crystal  space group  case  functional  remark  Q (V_Hf mechanism, equilibrium, Hf-rich, from the most stable site) [eV]  equilibrium activation energy Q for diffusion via Hf vacancies in the B-rich limit, measured from its lowest-energy site [eV]
HfB2  P6/mmm  dissolved Ca, rich limits set by the pure elements or spontaneous vacancies, ignoring other compounds  optB86b-vdW on r2SCAN geometries  the same calculation in r2SCAN missed its lab check; may not be converged with the cell's size; this route is in doubt  11.26  8.14